Computed values

When Co_Au in As4Au2Ba3Zn2 (P-3m1) (1 of 6 replaced) is calculated with SOGGA (remark: doubtful: it includes the strain energy of another functional's geometry), the substitution energy is 1.32 eV.
When N substituting for O (site 2 of 8) in Hf3ZrO8 (Pm) (1 in 16) is calculated with GGA-PBEsol, the net μ_spin per cell is 1 μB and the largest atomic spin magnetic moment is 0.630 μB.
We ran EAM (force field) on the (100) surface of PdAg3 (Pmmn) (4.7 Å film) and found that its surface energy σ is 1.02 J m-2.
When a (010) thin film of Ga2Nb3Ti (~13 Å thick, indexed on the ordered crystal's axes) is calculated with HSE, the N(E) within ~0.2 eV of EF is 0.717 states/eV per atom.
When Ag4LiZn4 (I4/mmm) is calculated with SevenNet-0 (machine-learned potential), the cell volume per atom is 16.0 Å^3/atom.
When Cl6CsInMn (P312) is calculated with GGA-PBEsol, the E_form is -1.38 eV/atom.
When ordered In0.125Ga0.5Al0.375As (Pm) is calculated with r²SCAN, the calculated largest energy gap near the Fermi level is 1.113 eV and the calculated HOMO-LUMO gap is 1.113 eV.
We ran r²SCAN on K_Ba in BaO8V3 (P2_1/m) (1 of 4 replaced) and found that its cell length a is 7.412 angstrom, its lattice parameter b is 5.492 angstrom, its c lattice constant is 8.301 angstrom, its average distance from the dopant site to its 12 nearest neighbors is 3.046 angstrom and its relative change in mean atomic volume is 0.030 %.
When a neutral Y vacancy in Y3GaO (Pm-3m) (40-atom cell, from the pure elements) is calculated with HSE (remark: doubtful: it includes the strain energy of another functional's geometry), the E_f is 0.32 eV.
We ran r2SCAN+rVV10 on NiPtSb4 (110) (P2/m) (9.5 Å slab) and found that its N(E) within ~0.2 eV of EF is 0.310 states/eV per atom.
When ordered Ga0.6Al0.4P0.8Sb0.2 (Imm2) is calculated with HSE, the me* is 0.22 mₑ.
When La2O5Sr2 (Cmce) is calculated with MACE-MPA-0 (machine-learned potential) (remark: without LO-TO splitting), the top zone-centre optical mode is 486 cm^-1.
We ran HSE on Al3Mo5 (001) (I4/mcm) (8.8 Å slab) and found that its calculated band gap is 0.00 eV.
When Ag2Ca3Ge4 (C2/m) is calculated with HISS (remark: doubtful: the result may owe much to the strain of another method's geometry), the N(E) within ~0.4 eV of EF is 0.281 states/eV per atom.
We ran HSE on a neutral Mg vacancy (site 3 of 4) in Mg7CuO8 (P4/mmm) (32-atom cell, from the pure elements) (remark: doubtful: it includes the strain energy of another functional's geometry) and found that its E_f is 6.90 eV.
When Mg2SnSiN4 (P2221) is calculated with HSE, the calculated largest energy gap near the Fermi level is 3.300 eV and the calculated HOMO-LUMO gap is 3.300 eV.
When P_Te in RuSeTe (P2_1/c) (1 of 8 replaced) is calculated with r2SCAN+SOC (remark: doubtful: it includes the strain energy of another functional's geometry), the substitution energy is 0.50 eV.
When Ca2Cu3 (P-3m1) is calculated with r2SCAN+rVV10, the N(E) within ~0.2 eV of EF is 0.492 states/eV per atom.
When Al8Cr4Lu (I4/mmm) is calculated with BLYP (remark: doubtful), the largest atomic spin magnetic moment is 0.214 μB.
When C_N (site 3 of 6) in Al2In2N3Sb (Pm) (1 of 12 replaced) is calculated with r2SCAN+D3(BJ), the N(E) within ~0.4 eV of EF is 0.082 states/eV per atom.
We ran r²SCAN on a neutral Pd vacancy in RaPdO3 (P63mc) (30-atom cell, from the pure elements) and found that its E_f is 5.25 eV.
We ran r²SCAN on Cs2I6Ta (111) (Fm-3m) (19.7 Å slab) and found that its vacuum work function is 3.82 eV.
We ran r²SCAN on ordered MgTe0.5S0.5 (Cmmm) (remark: doubtful: the cell and its end members may not have kept one structure) and found that its enthalpy of mixing ΔH_mix from the P42/mnm end members MgTe and MgS is 24.32 meV per atom.
We ran optB88-vdW on a (101) thin film of Ca3N6W2 (~8 Å thick, indexed on the ordered crystal's axes) and found that its EA is 3.61 eV.
We ran r²SCAN on Sb_S (site 4 of 6) in HfS3SeSn (P3m1) (1 of 18 replaced) (remark: doubtful: the moment doesn't fit the electron count, so bands are partly filled on this k-mesh) and found that its calculated largest energy gap near the Fermi level is 0.418 eV and its calculated HOMO-LUMO gap is 0.000 eV.
When a neutral Ge-on-Pt antisite (5-fold site) in Ba2Pt3CuGe4 (P-4m2) (30-atom cell, from the pure elements) is calculated with LDA (remark: doubtful: it includes the strain energy of another functional's geometry), the E_f is 0.53 eV.
When ordered KIn0.75Ga0.25S2 (P1) is calculated with HSEsol (remark: doubtful: it includes the strain energy of another functional's geometry), the enthalpy of mixing ΔH_mix from the Pna21 end members KInS2 and KGaS2 is 1.547 meV per atom.
We ran GGA-PBEsol on Pb3Sn2STe4 (R3m) and found that its cell volume per atom is 30.8 Å^3/atom.
When a neutral O vacancy (4-fold site) in Sr2HfPtO6 (C2/m) (30-atom cell, from the pure elements) is calculated with MS0 (remark: doubtful: it includes the strain energy of another functional's geometry), the E_f is 3.68 eV.
We ran r²SCAN on Al2As2InN (010) (Cm) (3.7 Å slab) and found that its average nearest-neighbor distance is 2.052 angstrom, its distance between the top and bottom atomic planes of the slab is 3.059 angstrom and its closest atom–atom distance is 1.784 angstrom.
When Cu3Ni2Ru2 (11-20) (R3m) (3.9 Å slab) is calculated with HISS (remark: doubtful), the total magnetic moment per atom is 0.72 Bohr magnetons per atom.
When MgS3Sr2 (10-10) (P-3m1) (3.5 Å slab) is calculated with r2SCAN+D3(BJ), the EA is 2.53 eV.